Computed values

amorphous In-Ga-Zn oxide (In:Ga:Zn = 2:1:3), O atom (bonded to 1 Ga and 3 Zn; to 1 In, 1 Ga and 2 Zn without the defect; 3.63 Å from the defect) at interstitial H (charge -1; as H on metal; nearest metals In at 1.8 Å, In at 2.5 Å, In at 2.9 Å, In at 3.2 Å and Zn at 3.3 Å)
functional: LAK on r2SCAN geometries
remark: such values missed their lab check; a learned potential made the glass; usually not the lowest form at this charge; the sign means little, as η is near 1
¹⁷O QCC (C_Q): -1.71 MHz

pristine Cu(111), reaction Ru(chd)(CO)3 → Ru(chd)(CO)2* + CO* (Ru(chd)(CO)3 = tricarbonyl(1,3-cyclohexadiene)ruthenium), 0.88 nm² supercell, gas pressure 10 Pa
functional: transition-state theory on r2SCAN+rVV10
remark: this method missed its lab check on sticking probabilities; a lower, reacted state exists; the product can fall back, so it assumes a further step that takes 1 s; with estimated vibrations
log10(net TOF / s⁻¹) at 150 °C, without competing reactions: 4.2
log10(net TOF / s⁻¹) at 250 °C, without competing reactions: 3.9
log10(net TOF / s⁻¹) at 350 °C, without competing reactions: 1.6
log10(net TOF / s⁻¹) at 450 °C, without competing reactions: -0.3

clean AlN(10-10), band of the N-N stretch of NH bonded to Al and N (mixed with the skeletal bend at Al bonded to four N; one mode per cell) at the reacting site after the step N2H4(g) → N2H3* + H* (at two bonded surface atoms (bare Al and bare N)), 1.2 nm² cell
functional: PBEsol
remark: not checked against measurements; the product may have lower forms
IR band intensity per simulation cell (electric field along the surface normal): 13 km/mol

O vacancy near the interface between monoclinic HfO₂(001) and amorphous SiO₂, HfO₂ on top, 6.0 Å into the amorphous SiO2 from interface 1, total charge 0, reaction: Si-Si + H2 → Si-H + H-Si
functional: r2SCAN
remark: one path at one site in one model; an end point may not be fully relaxed; not checked against measurements
E_TS relative to neutral site + H₂(g): 2.52 eV
energy of the reaction-path end point relative to the neutral site and H₂ at infinite separation: 0.01 eV

one Pd atom on free-standing monolayer 1H-MoSe2 with two Se vacancies, one in each face and as close as they can be, where it lands
functional: r2SCAN+rVV10
net Bader charge of Pd: -0.18 e
Hirshfeld magnetic moment of Pd: 0.00 μ_B
total magnetisation: 0 μ_B
nearest-neighbor Pd–Mo distance: 2.66 angstrom

alpha-quartz SiO2 [P3221], As on Si's site next to a vacancy of O, net spin 1 μB at charge 0 and 0 μB at charge -1
functional: r2SCAN
remark: such barriers missed their lab check, and real ones can be far lower
electron capture barrier E_b (classical, CCD, initial charge state q = 0): 0.05 eV
activation barrier for capture of an electron at charge 0, Marcus model: 0.04 eV
ΔE_b for h⁺ capture (Marcus), initial charge state -1: 1.48 eV

CCHCHCHC* dissociation to CCHCHCC* and H* on the Al/Ni-terminated NiAl(110) surface at a preadsorbed O coverage of 8.5 nm⁻², in-plane cell area 0.94 nm²
functional: r2SCAN+rVV10//rev-vdW-DF2
remark: the same calculation in rev-vdW-DF2 missed its lab check on clean surfaces' barriers; the layer rearranges into a higher form than its reference, and a lower one may exist; the surface itself rearranges
forward barrier E_a,fwd, referenced to the adsorbed reactant: 2.63 eV
reverse E_a relative to isolated adsorbed products: 1.43 eV

gaseous aluminium monochloride (AlCl), Al atom (bonded to Cl), free molecule
functional: r2SCAN ΔSCF on r2SCAN+rVV10 geometries
remark: its lab check passed, but lacked some of these elements; its calibration, in a metal, may not carry over
Al 2p3/2 core ionization energy (vacuum-level reference, calibrated using one measured peak): 81.91 eV